Simulation summary

* amorphous InGaZnO4, O atom (bonded to 1 In, 2 Ga and 1 Zn; 3.07 Å from the defect) at interstitial H (charge -1; as H on metal; nearest metals In at 1.9 Å, In at 2.2 Å, Ga at 2.6 Å, Ga at 2.6 Å and Zn at 2.8 Å): HSE06 on r2SCAN geometries (remark: such values missed their lab check; a learned potential made the glass; usually not the lowest form at this charge) quadrupole coupling C_Q of ¹⁷O -3.49 MHz